{"formula": "pristine (111) facet of Au", "case": "ordered monolayer of the carboxylic acid C12H24O3 (R-COOH → RCOO* + ½ H2, R = 11-hydroxyundecyl)", "xc": "r²SCAN+rVV10 on rev-vdW-DF2 geometries", "remark": "not checked against measurements; without the herringbone reconstruction; a small difference, which magnifies errors", "incremental reaction energy per added molecule (3.92 → 4.58 nm⁻², negative if exothermic) [eV]": -0.2, "incremental reaction energy per added molecule (4.58 → 5.49 nm⁻², negative if exothermic) [eV]": -1.8}
{"formula": "2H-MoS2", "sg": "P6_3/mmc, No. 194", "case": "substitutional Ti on the Mo site, 2H polytype, at the measured lattice, charge 0, atom: Mo with 6 S at 2.39 to 2.40 Å, 3.2 Å from the defect", "xc": "PBEsol ΔSCF on r²SCAN geometries", "remark": "such values missed their lab check, which had only other elements", "Mo 3d binding energy shift with respect to the pristine bulk [eV]": -0.31}
{"formula": "magnesium impurity at the CSL Σ9 (114)[1-10] symmetric tilt boundary in fcc copper", "case": "lowest-energy site, one solute atom per 1.08 nm²", "xc": "DFT (r2SCAN)", "distance between the magnesium solute and its closest copper neighbor [Å]": 2.61, "q_Bader of the Mg solute [e]": 1.59, "Voronoi atomic volume of segregated Mg [Å³]": 13.6}
{"formula": "one Mo adatom at the A step of Ag(111), the step with a square microfacet", "xc": "r²SCAN+rVV10", "remark": "this method missed its lab check on barriers; the adatom is metastable, as it's lower once it enters or rearranges the surface", "terrace hopping barrier, upper terrace [eV]": 0.048, "diffusion barrier for hopping along the lower step edge [eV]": 0.262, "activation energy for hopping down over the step edge, starting at the upper edge [eV]": 0.463, "Ehrlich–Schwoebel barrier for hopping (step-descent saddle energy minus terrace saddle energy) [eV]": 0.455, "step-descent barrier by exchange, from the upper step edge [eV]": 0.270, "Schwoebel barrier for exchange at the step edge (descent saddle less terrace saddle) [eV]": 0.263}
{"formula": "TiC", "sg": "Fm-3m, No. 225", "case": "vacancy-mediated Os diffusion, replacing carbon, with a carbon-site vacancy as its partner", "xc": "RPBE on r²SCAN geometries", "remark": "not checked against measurements", "solute–vacancy binding enthalpy at 0 K (positive when the pair is bound) [eV]": 0.70}
{"formula": "polar orthorhombic (Pca21) Hf0.25Zr0.75O2 with Gd on 6.25% of the cation sites and compensating vacancies on 1.56% of the O sites", "case": "stress-free, one quasi-random Zr23Hf7Gd2O63 cell", "xc": "r²SCAN+rVV10", "remark": "not checked against measurements", "a [Å]": 5.279, "unit-cell edge b [Å]": 5.069, "lattice constant c [Å]": 5.105}
{"formula": "amorphous-phase In2O3", "case": "In atom (with a share of the trapped electrons; neighbours O at 2.13, 2.13, 2.21 and 2.27 Å; nearest metal In at 2.92 Å; 5.44 Å from the defect) at interstitial H (charge -1; as a hydroxyl; nearest metals In at 2.6 Å, In at 2.7 Å, In at 2.7 Å, In at 2.7 Å and In at 2.9 Å)", "xc": "HSE06 on r²SCAN geometries", "remark": "such values missed their lab check, which had only other elements; a learned potential made the glass; it may ionize in a larger cell; metals trap two of the electrons, and in HSE06 such forms are almost never as stable as charge +1", "¹¹⁵In C_Q [MHz]": -174, "EFG tensor asymmetry": 0.52}
{"formula": "theta-Al2O3", "case": "In at an interstitial site, in the energetically most favorable arrangement on its migration route", "xc": "DFT (r2SCAN)", "remark": "a rival form or path lies close; not checked against measurements", "ΔV_rel (q = +1, EF = EV) [Å³]": 29.0, "V_rel (q = +1, EF = CBM) [Å³]": 36.2}
{"formula": "hydroxylated monoclinic HfO2(-111) with terminal and bridging OH densities of 2.3 and 2.3 nm⁻² respectively", "case": "band of the Hf-O stretch of OH bonded to two Hf (mixed with the antisymmetric Hf-O stretch of O bonded to three Hf and Mo; one mode per cell) at the reacting site after the step O-H* + MoF6 → O-MoF5* + HF, simulation cell of 1.3 nm²", "xc": "DFT (PBEsol)", "remark": "such values missed their lab check in r2SCAN+rVV10; other bonds also changed, which the equation doesn't show; the product may have lower forms; less sure, as it couples to atoms that were held", "harmonic vibrational frequency [1/cm]": 572}
{"formula": "beta-Ga2O3", "sg": "C2/m, No. 12", "case": "Ga vacancy paired with substitutional Mg on the Ga site, 4-fold O-coordinated Ga site (mean distance 1.84 Å) and 4-fold O-coordinated Ga site (mean distance 1.84 Å), total magnetic moment 2 μB for q = +2 and 1 μB for q = +1", "xc": "DD-r²SCAN", "remark": "the same atoms are lower as another defect; such barriers missed their lab check, and real ones can be far lower", "Marcus barrier for electron capture in charge state +2 [eV]": 1.27}
{"formula": "HfO2/GaN(0001) interface with a nearby nitrogen vacancy", "case": "6.2 Å into the GaN from interface 2, the N face, (000-1), of GaN against HfO2, total charge +2, reaction: H in the N vacancy → the vacancy + H on a nearby anion", "xc": "HSE06 + transition-state theory with a kT/h prefactor", "remark": "one path at one site in one model; an end point may not be fully relaxed; a higher saddle may be missing; not checked against measurements", "common logarithm of the forward rate coefficient in s⁻¹, with zero-point correction, at 125 °C": -15.6, "common logarithm of the forward rate coefficient in s⁻¹, with zero-point correction, at 400 °C": -3.7}
{"formula": "elementary step RhCl(PF3)2* + Si* → Rh(PF3)2* + SiCl* on Rh(211)", "xc": "harmonic transition-state theory on RPBE//rev-vdW-DF2", "remark": "a lower path, on which other bonds change too, may exist; the barrier may be far too high, as the path may not begin at the reactant's lowest pose", "log10(k_rev/s⁻¹) at 300 °C, per site at unit coverages": -3.0}
{"formula": "La,Nb-codoped polar orthorhombic HfO2 (Pca2₁) with 6.25% La and 6.25% Nb on the cation sites", "case": "(001) epitaxial film, biaxial strain of 0%, alloy modelled by one Hf28La2Nb2O64 SQS, spatially uniform switching where the spacer layers turn polar and the polar layers turn into spacers", "xc": "DFT (PBEsol)", "remark": "not checked against measurements", "energy barrier for polarization reversal [meV per formula unit]": 50.2, "energy of the polarization-reversed state with respect to the starting state, for a fixed dopant arrangement [meV per formula unit]": -3.0, "ferroelectric polarization Ps along c, half of the total reversal 2P_s [μC/cm2]": 52.2}
{"formula": "CaF2", "sg": "Fm-3m, No. 225", "case": "In at an interstitial site, in the energetically most favorable arrangement on its migration route", "xc": "hybrid DFT (HSE06)", "remark": "depends on the cell's size; a rival form or path lies close; not checked against measurements", "lowest principal elastic dipole moment at charge +1 and EF = Ev (positive sign: defect expands the lattice) [eV]": 16.2, "elastic dipole P_mid (intermediate eigenvalue, positive for outward expansion of the crystal), charge +1, EF = VBM [eV]": 16.2, "P_max(q = +1, EF = E_VBM), largest eigenvalue of the elastic dipole tensor (positive = expansion) [eV]": 18.3}
{"formula": "a shorted capacitor of polar (Pca21) Hf0.5Zr0.5O2 (001) between Ta-ended TaN(111) electrodes", "case": "8 cation planes thick, ordered alloy, rock-salt TaN strained to fit the film, abrupt single-domain model, polarization counted from cubic fluorite, with 1 O added for each outermost cation at its top interface, polarized away from the top interface", "xc": "RPBE on r²SCAN+rVV10 geometries", "remark": "not checked against measurements", "electric field across the film thickness (negative when opposing the polarisation) [MV/cm]": 5.0}
{"formula": "A-La2O3", "case": "native O interstitial paired with substitutional Ge on the La site, charge +2, spin 1/2, about C1 symmetry, nucleus: Ge with 4 O at 1.76 to 1.81 Å, part of the defect, 2.79 Å from the atom with the most spin", "xc": "PBEsol on HSE06 geometries", "⁷³Ge quadrupolar coupling constant [MHz]": -34.5, "integrated spin magnetization in the atom's Voronoi volume [electrons]": 0.000}